First-principles data

When CoIrTi6 in I4/mmm is calculated with MACE-MPA-0 (machine-learned potential), the elastic tensor component C44 is 73.98 GPa, the Hill-averaged Poisson ratio is 0.340, the longitudinal sound velocity v_l (polycrystalline) is 5.581 km/s, the transverse elastic wave velocity in the polycrystal is 2.750 km/s and the Debye temperature from elastic constants is 367.9 K.
When SnNiAg in F-43m is calculated with DFT-LDA, the elastic tensor component C44 is 27.12 GPa, the Hill-averaged Poisson ratio is 0.390, the longitudinal sound velocity v_l (polycrystalline) is 4.296 km/s, the transverse elastic wave velocity in the polycrystal is 1.822 km/s and the Debye temperature from elastic constants is 237.1 K.
When MgBeZn2Se4 in I-42m is calculated with MACE-MPA-0 (machine-learned potential), the elastic tensor component C44 is 37.46 GPa, the Hill-averaged Poisson ratio is 0.299, the longitudinal sound velocity v_l (polycrystalline) is 4.644 km/s, the transverse elastic wave velocity in the polycrystal is 2.487 km/s and the Debye temperature from elastic constants is 291.8 K.
We ran PET-OMat-S (machine-learned potential) on Al4CuCo2Ir in R-3m and found that its elastic tensor component C44 is 48.50 GPa, its Hill-averaged Poisson ratio is 0.344, its longitudinal sound velocity v_l (polycrystalline) is 5.523 km/s, its transverse elastic wave velocity in the polycrystal is 2.692 km/s and its Debye temperature from elastic constants is 386.7 K.
When ordered Cd0.4Zn0.6S0.2Te0.8 in R3m is calculated with MACE-MPA-0 (machine-learned potential), the elastic tensor component C44 is 13.50 GPa, the Hill-averaged Poisson ratio is 0.341, the longitudinal sound velocity v_l (polycrystalline) is 3.397 km/s, the transverse elastic wave velocity in the polycrystal is 1.667 km/s and the Debye temperature from elastic constants is 178.2 K.
When SrGeF in R-3m is calculated with PET-MAD-S 1.6 (machine-learned potential), the elastic tensor component C44 is 39.66 GPa, the Hill-averaged Poisson ratio is 0.247, the longitudinal sound velocity v_l (polycrystalline) is 4.773 km/s, the transverse elastic wave velocity in the polycrystal is 2.765 km/s and the Debye temperature from elastic constants is 332.4 K.
When InGa2AuP4 in P-42m is calculated with GFN1-xTB (tight binding), the elastic tensor component C44 is 29.11 GPa, the Hill-averaged Poisson ratio is 0.378, the longitudinal sound velocity v_l (polycrystalline) is 4.367 km/s, the transverse elastic wave velocity in the polycrystal is 1.934 km/s and the Debye temperature from elastic constants is 228.2 K.
We ran MACE-MPA-0 (machine-learned potential) on Pt2Ni3Sn4 in P3m1 and found that its elastic tensor component C44 is 44.40 GPa, its Hill-averaged Poisson ratio is 0.330, its longitudinal sound velocity v_l (polycrystalline) is 4.083 km/s, its transverse elastic wave velocity in the polycrystal is 2.059 km/s and its Debye temperature from elastic constants is 261.5 K.
When CuNiIr4 in P3m1 is calculated with PET-OMat-S (machine-learned potential), the elastic tensor component C44 is 73.80 GPa, the Hill-averaged Poisson ratio is 0.318, the longitudinal sound velocity v_l (polycrystalline) is 4.756 km/s, the transverse elastic wave velocity in the polycrystal is 2.458 km/s and the Debye temperature from elastic constants is 342.4 K.
When In4GaN5 in I4/m is calculated with GFN1-xTB (tight binding), the elastic tensor component C44 is 50.98 GPa, the Hill-averaged Poisson ratio is 0.254, the longitudinal sound velocity v_l (polycrystalline) is 5.376 km/s, the transverse elastic wave velocity in the polycrystal is 3.089 km/s and the Debye temperature from elastic constants is 427.8 K.
When Ag2NiPd9 in P4/mmm is calculated with PET-OMat-S (machine-learned potential), the elastic tensor component C44 is 72.64 GPa, the Hill-averaged Poisson ratio is 0.365, the longitudinal sound velocity v_l (polycrystalline) is 4.356 km/s, the transverse elastic wave velocity in the polycrystal is 2.008 km/s and the Debye temperature from elastic constants is 271.1 K.
When NiCo2Ru2 in I4mm is calculated with r²SCAN (remark: doubtful), the elastic tensor component C44 is 172.9 GPa, the Hill-averaged Poisson ratio is 0.280, the longitudinal sound velocity v_l (polycrystalline) is 5.907 km/s, the transverse elastic wave velocity in the polycrystal is 3.266 km/s and the Debye temperature from elastic constants is 473.7 K.
We ran SevenNet-0 (machine-learned potential) on HgNiPtTi in I-4m2 (remark: doubtful: it relaxed to a cell whose proportions differ from the given one's by over 8%) and found that its elastic tensor component C44 is 60.14 GPa, its Hill-averaged Poisson ratio is 0.405, its longitudinal sound velocity v_l (polycrystalline) is 4.070 km/s, its transverse elastic wave velocity in the polycrystal is 1.624 km/s and its Debye temperature from elastic constants is 218.9 K.
We ran SevenNet-l3i5+D3(BJ) (machine-learned potential) on Ga3AlSe2S2 in P3m1 and found that its elastic tensor component C44 is 6.81 GPa and its Hill-averaged Poisson ratio is 0.300.
When Mn2SbBi in R-3m (lattice fixed to that of Sc2SbBi) is calculated with PET-OMat-S (machine-learned potential), the elastic tensor component C44 is 16.50 GPa, the Hill-averaged Poisson ratio is 0.301, the longitudinal sound velocity v_l (polycrystalline) is 2.610 km/s, the transverse elastic wave velocity in the polycrystal is 1.392 km/s and the Debye temperature from elastic constants is 155.2 K.
When Ir4P4Se3S in R3 is calculated with PET-OMat-S (machine-learned potential), the elastic tensor component C44 is 137.3 GPa, the Hill-averaged Poisson ratio is 0.228, the longitudinal sound velocity v_l (polycrystalline) is 5.841 km/s, the transverse elastic wave velocity in the polycrystal is 3.469 km/s and the Debye temperature from elastic constants is 450.2 K.
We ran MACE-MPA-0 (machine-learned potential) on AlCoGe in P4/nmm and found that its elastic tensor component C44 is 63.49 GPa, its Hill-averaged Poisson ratio is 0.290, its longitudinal sound velocity v_l (polycrystalline) is 6.077 km/s, its transverse elastic wave velocity in the polycrystal is 3.307 km/s and its Debye temperature from elastic constants is 453.5 K.
When RhTlSe2 in R-3m is calculated with PET-OMat-S (machine-learned potential), the elastic tensor component C44 is 18.74 GPa, the Hill-averaged Poisson ratio is 0.302, the longitudinal sound velocity v_l (polycrystalline) is 2.987 km/s, the transverse elastic wave velocity in the polycrystal is 1.590 km/s and the Debye temperature from elastic constants is 184.9 K.
We ran PET-OMat-S (machine-learned potential) on CoSc2Mg2 in I4/mmm and found that its elastic tensor component C44 is 43.00 GPa, its Hill-averaged Poisson ratio is 0.256, its longitudinal sound velocity v_l (polycrystalline) is 5.349 km/s, its transverse elastic wave velocity in the polycrystal is 3.065 km/s and its Debye temperature from elastic constants is 372.3 K.
We ran GGA-PBEsol on BaCdPt in P4/nmm and found that its elastic tensor component C44 is 24.60 GPa, its Hill-averaged Poisson ratio is 0.334, its longitudinal sound velocity v_l (polycrystalline) is 2.823 km/s, its transverse elastic wave velocity in the polycrystal is 1.408 km/s and its Debye temperature from elastic constants is 158.5 K.
When InAu4Ca5 in P4/mmm is calculated with SevenNet-0 (machine-learned potential), the elastic tensor component C44 is 17.40 GPa, the Hill-averaged Poisson ratio is 0.347, the longitudinal sound velocity v_l (polycrystalline) is 3.031 km/s, the transverse elastic wave velocity in the polycrystal is 1.469 km/s and the Debye temperature from elastic constants is 167.3 K.
When AlY3Mg2 in P-3m1 is calculated with SevenNet-l3i5 (machine-learned potential), the elastic tensor component C44 is 12.99 GPa, the Hill-averaged Poisson ratio is 0.357, the longitudinal sound velocity v_l (polycrystalline) is 4.353 km/s, the transverse elastic wave velocity in the polycrystal is 2.053 km/s and the Debye temperature from elastic constants is 232.5 K.
We ran SevenNet-l3i5 (machine-learned potential) on CuPdHf in I4mm and found that its elastic tensor component C44 is 43.85 GPa and its Hill-averaged Poisson ratio is 0.387.
When SnTe2 in P63mc is calculated with r²SCAN+D3(BJ), the elastic tensor component C44 is 7.89 GPa and the Hill-averaged Poisson ratio is 0.330.
When InCo4Sc5 in P4/mmm is calculated with SevenNet-l3i5 (machine-learned potential), the elastic tensor component C44 is 21.89 GPa, the Hill-averaged Poisson ratio is 0.369, the longitudinal sound velocity v_l (polycrystalline) is 4.705 km/s, the transverse elastic wave velocity in the polycrystal is 2.143 km/s and the Debye temperature from elastic constants is 280.6 K.
We ran MACE-MPA-0 (machine-learned potential) on InB4NP4 in R3m and found that its elastic tensor component C44 is 11.92 GPa and its Hill-averaged Poisson ratio is 0.308.
We ran PET-MAD-S 1.6 (machine-learned potential) on Ga2ZnCuIr4 in P4/mmm and found that its elastic tensor component C44 is 105.2 GPa, its Hill-averaged Poisson ratio is 0.319, its longitudinal sound velocity v_l (polycrystalline) is 4.720 km/s, its transverse elastic wave velocity in the polycrystal is 2.435 km/s and its Debye temperature from elastic constants is 341.5 K.
When B2 RuV (initially CsCl-type) is calculated with DFT-LDA, the elastic tensor component C44 is 109.2 GPa, the Hill-averaged Poisson ratio is 0.370, the longitudinal sound velocity v_l (polycrystalline) is 6.349 km/s, the transverse elastic wave velocity in the polycrystal is 2.887 km/s and the Debye temperature from elastic constants is 413.8 K.
We ran PET-MAD-S 1.6 (machine-learned potential) on Pd2Cd in P63/mmc and found that its elastic tensor component C44 is 9.24 GPa and its Hill-averaged Poisson ratio is 0.409.
We ran MACE-MPA-0 (machine-learned potential) on CuAg2PS4 in I-42m and found that its elastic tensor component C44 is 16.37 GPa, its Hill-averaged Poisson ratio is 0.368, its longitudinal sound velocity v_l (polycrystalline) is 4.178 km/s, its transverse elastic wave velocity in the polycrystal is 1.908 km/s and its Debye temperature from elastic constants is 233.9 K.
We ran GGA-PBEsol on UCsF6 in R-3 and found that its elastic tensor component C44 is 3.09 GPa, its largest on-site spin moment is 0.838 Bohr magnetons, its Hill-averaged Poisson ratio is 0.245, its longitudinal sound velocity v_l (polycrystalline) is 1.819 km/s, its transverse elastic wave velocity in the polycrystal is 1.057 km/s and its Debye temperature from elastic constants is 128.9 K.
We ran CHGNet 0.3.0 (machine-learned potential) on TaNi2ScO6 in R3 and found that its elastic tensor component C44 is 55.56 GPa, its Hill-averaged Poisson ratio is 0.327, its longitudinal sound velocity v_l (polycrystalline) is 5.596 km/s, its transverse elastic wave velocity in the polycrystal is 2.838 km/s and its Debye temperature from elastic constants is 424.0 K.